formula & symmetry & case & theory & remark & net magnetization [μB per atom] \\
\hline
CrRh2Sn & I4/mmm & - & revTPSS & - & 0.0 \\
trigonal Fe2 S3 Y1 & P-3m1 & - & PBEsol+SOC & not the ground state & 1.2 \\
orthorhombic Au2 Cr1 & Fmmm & - & LDA & - & 0.0 \\
rhombohedral Mg2 Ti3 & R-3m & biaxial ε∥ = -0.8%, (0001) plane & LDA+SOC & - & 0.4 \\
hexagonal Mn1 Pd5 & P-62m & - & r2SCAN+rVV10 & not the ground state & 0.9 \\
tetragonal Co1 Pd7 & I4/mmm & - & optB86b-vdW & - & 0.5 \\
C15 TaCo₂ & Fd-3m & - & LDA & - & 0.1 \\
orthorhombic Fe1 Ge4 Pd2 Ru1 Sr2 & C222 & - & HSE06 & doubtful: the cell isn't fully relaxed & 0.3 \\
monoclinic Cr1 Cu1 Te4 & P2/m & biaxial ε∥ = +1.5%, (100) plane & PBEsol & - & 0.4 \\
monoclinic Nb1 O7 Sc2 V1 & Cm & - & HSE06 & - & 0.2 \\
tetragonal Cu2 Fe1 Ni1 & I-4m2 & - & HSE06 & - & 1.0 \\
tetragonal Co8 Pd1 & I4/mmm & - & r2SCAN+rVV10 & - & 1.7 \\
ScCuMnGe2 & I-4m2 & on the lattice of YCuMnGe2 & PBEsol+SOC & - & 0.6 \\
orthorhombic Al2 Fe3 Mn1 & Cmmm & - & rVV10 & - & 0.3 \\
orthorhombic Mg1 Mn2 Se2 Te1 & Imm2 & - & HSE06 & not the ground state & 1.7 \\
cubic Al1 Co1 Ir1 Ti1 & F-43m & - & r2SCAN+rVV10 & - & 0.2 \\